First-principles data

Calculations on terbium-doped ZrO₂, antipolar orthorhombic phase (Pbca), 18.8% of cation sites doped, 4.69% of oxygen sites vacant as compensation (stress-free, one quasi-random Zr26Tb6O61 cell) with HSE06 on r2SCAN+rVV10 geometries (remark: not checked against measurements; the polar phase is strongly distorted; a more distorted form of the stress-free polar phase is lower; the antipolar phase is strongly distorted; a more distorted form of the stress-free antipolar phase is lower) yield an energy relative to the polar Pca21 phase of -10.1 meV per formula unit.
With harmonic transition-state theory on RPBE//rev-vdW-DF2, we obtain for the reaction Ru(Cp)* → Ru* + (Cp)* on Ru(10-15) (remark: an adsorbate's ring lies on the surface, and has nearly left its metal) a log10 of the forward rate constant in s⁻¹ (200 °C) of -0.2, a log10 of the forward rate constant in s⁻¹ (300 °C) of 2.2 and a log10 of the forward rate constant in s⁻¹ (400 °C) of 3.8.
With binary-encounter-Bethe (BEB) theory on G0W0 levels//ωB97X-D3(BJ), we obtain for gaseous MoCp2Br (name: bromobis(cyclopentadienyl)molybdenum) (remark: not checked against measurements) a peak total electron-impact ionization cross section of 36.0 Å² and an electron energy at the peak of the ionization cross section of 66 eV.
Calculations on a nearest-neighbor Mg_Zn–Cu_Zn pair in wurtzite ZnO (P6₃mc, No. 186) (charge 0, spin 1/2, about C1 symmetry, nucleus: Cu with 4 O at 1.89 to 2.04 Å, part of the defect and with the most spin) with DD-PBE0 on HSE06 geometries (remark: not checked against measurements) yield a quadrupole coupling eQVzz/h of ⁶³Cu of -146 MHz.
Calculations on the gas-phase reaction SiH[N(CH₃)₂]3 + SiH₂Cl₂ → SiHCl[N(CH₃)₂]2 + SiH₂ClN(CH₃)₂ with transition-state theory with Eckart tunneling on PW6B95-D3(BJ)//ωB97X-D3(BJ) (remark: not checked against measurements; part of the path wasn't followed, so the barrier may be higher) yield a log10 of the rate constant in cm³ molecule⁻¹ s⁻¹ (100 °C, high-pressure limit) of -21.6, a log10 of the rate constant in cm³ molecule⁻¹ s⁻¹ (200 °C, high-pressure limit) of -20.5, a log10 of the rate constant in cm³ molecule⁻¹ s⁻¹ (300 °C, high-pressure limit) of -19.7 and a log10 of the rate constant in cm³ molecule⁻¹ s⁻¹ (400 °C, high-pressure limit) of -19.1.
Calculations on the reaction Ti* + 4 F* + 4 Ga(NMe2)3(g) → Ti vacancy + Ti(NMe2)4(g) + 4 GaF(NMe2)2(g) at a top Ti atom (originally bonded to 4 O and 2 F) on anatase TiO₂(101) covered with 10.3 F per nm² (1.16 nm² cell) with RPBE//r2SCAN+rVV10 (remark: r2SCAN+rVV10 missed its lab check on which materials etch) yield an overall reaction energy per atom removed of 2.17 eV.
With PBEsol on r2SCAN geometries, we obtain for Fe dissolved in TaC (Fm3̄m, No. 225) (rich limits set by the pure elements or spontaneous vacancies, ignoring other compounds) (remark: not checked against measurements) an equilibrium activation energy of diffusion as an interstitial, from its most stable site (Ta-rich) of 5.01 eV and an equilibrium activation energy of diffusion as an interstitial, from its most stable site (C-rich) of 5.44 eV.
Calculations on the reaction N-H* + AlMe2Cl → N-AlMe2* + HCl (first ligand exchange) on β-Si₃N₄(0001) terminated with 6.0 NH₂ and 6.0 NH groups per nm² (1.50 nm² cell) with HSE06-D3(BJ)//r2SCAN+rVV10 yield a calculated gap of the thin slab with its surface states (before the step) of 4.14 eV, a highest occupied level of the slab (before the step, relative to vacuum) of -4.86 eV, a lowest unoccupied level of the slab (before the step, relative to vacuum) of -0.72 eV, a calculated gap of the thin slab with its surface states (after the step, with any gaseous product gone) of 4.42 eV, a highest occupied level of the slab (after the step, with any gaseous product gone, relative to vacuum) of -5.44 eV and a lowest unoccupied level of the slab (after the step, with any gaseous product gone, relative to vacuum) of -1.02 eV.
With HSEsol, we obtain for the point defect In_Al in corundum (Al₂O₃) (in its lowest form at each charge) (remark: not checked against measurements) a lowest principal value of the elastic dipole (positive if it expands the crystal) (charge 0) of 13.6 eV, a middle principal value of the elastic dipole (positive if it expands the crystal) (charge 0) of 17.7 eV and a highest principal value of the elastic dipole (positive if it expands the crystal) (charge 0) of 17.7 eV.
With HSE06, we obtain for a nearest-neighbor V_O–Y_Zr pair in zircon-type ZrSiO₄ (charge 0, spin 1/2, about Cs symmetry, nucleus: Si with 3 O at 1.61 to 1.62 Å, with the most spin) (remark: this charge is never the stable one) a net spin on the atom (in its Voronoi cell) of 0.549 electrons, a net s spin on the atom (in its PAW sphere) of 0.060 electrons, a net p spin on the atom (in its PAW sphere) of 0.118 electrons and a net d spin on the atom (in its PAW sphere) of 0.026 electrons.
Calculations on a wurtzite-phase Ga₀.₆₇Sc₀.₃₃N (0001) layer between two grounded Al-terminated IrAl (001) contacts (8 cation planes thick, ordered alloy with zigzag chains of the rarer cation, CsCl-type IrAl strained to fit the film, abrupt single-domain model) with PBEsol on r2SCAN+rVV10 geometries (remark: not checked against measurements) yield an out-of-plane electric field in the film (negative if it opposes the polarization) of 6.2 MV/cm.
Calculations on gaseous SiH2(NHMe2) (name: (dimethylamine)dihydridosilicon) with binary-encounter-Bethe (BEB) theory on G0W0 levels//ωB97X-D3(BJ) (remark: not checked against measurements) yield an electron-impact ionization rate coefficient (Maxwellian electrons, kT = 2 eV) of 1.2e-15 m³/s, an electron-impact ionization rate coefficient (Maxwellian electrons, kT = 3 eV) of 6.3e-15 m³/s, an electron-impact ionization rate coefficient (Maxwellian electrons, kT = 5 eV) of 2.9e-14 m³/s and an electron-impact ionization rate coefficient (Maxwellian electrons, kT = 10 eV) of 1.2e-13 m³/s.
Calculations on the reactant complex of the gas-phase oxidative addition Rh(EtCp) + HBr → RhH(EtCp)Br (triplet) with PW6B95-D3(BJ)//ωB97X-D3(BJ) (remark: not checked against measurements) yield an enthalpy at 298 K relative to the separated reactants of -57.7 kJ/mol.
With B3LYP-D4/C-PCM, we obtain for Int2 of Si-Ge bond breaking in Si(OH)F₂-GeH₃ by F⁻ in aqueous solution (cluster model of SiGe) (3 further explicit waters, etchant at 1 mol/L, associative path; at this point: with the bond broken and a new group on the center) a Si-Ge distance (bond to the leaving group) of 4.326 Å.
With rev-vdW-DF2, we obtain for the reaction Ir(MeCp)(chd)(g) + 27/2 O2(g) → Ir(s) + 12 CO2(g) + 9/2 H2(g) + 3 H2O(g) (chd: 1,3-cyclohexadiene) (remark: this method missed its lab check, putting depositions too far uphill) an electronic reaction energy of -55.26 eV, a reaction free energy with each gas at 1 bar (200 °C) of -58.45 eV, a reaction free energy with each gas at 1 bar (300 °C) of -59.02 eV and a reaction free energy with each gas at 1 bar (400 °C) of -59.62 eV.
With LAK ΔSCF on r2SCAN geometries, we obtain for an O atom (neighbours Zn at 1.90 Å (which has 3 O), Zn at 1.94 Å (4 O), Zn at 1.98 Å (4 O), Zn at 2.03 Å (4 O); 3.02 Å from the defect) at an O vacancy (charge 0; the missing O was bonded to 1 In and 3 Zn; nearest metals In at 2.1 Å, Zn at 2.2 Å, Zn at 2.5 Å, Zn at 2.7 Å and Zn at 3.1 Å) in amorphous In-Zn oxide (In:Zn = 1:5) (remark: not checked against measurements; a learned potential made the glass; it may ionize in a larger cell) a core-level O 1s binding-energy shift (relative to its element's mean in the defect-free film) of 0.41 eV.